r2SCAN predicts that Sc$_2$ZrCo intermetallic (Pnma, no. 62) has a magnetic moment of 0.0 μB per atom.
r2SCAN+rVV10 predicts that SnSiC$_2$ (Pna2$_1$, no. 33) has a magnetic moment of 0.0 μB per atom.
HSE06 gives ScB$_3$O$_6$ (Ibam, no. 72) a magnetic moment of 0.0 μB per atom.
r2SCAN gives the magnesium cadmium oxide MgCd$_4$O$_5$ (I$\bar{4}$, no. 82) a magnetic moment of 0.0 μB per atom.
r2SCAN gives Ti3TaN2 (Cmcm) a magnetic moment of 0.0 μB per atom.
r2SCAN predicts that γ-CaSO$_4$ (P6$_2$22, no. 180) has a magnetic moment of 0.0 μB per atom.
r2SCAN+rVV10 predicts that Co(SO$_4$)F (P$\bar{1}$, no. 2) has a magnetic moment of 0.0 μB per atom.
HSE06 predicts that pre-perovskite PbTiO$_3$ (I4/m, no. 87) has a magnetic moment of 0.0 μB per atom.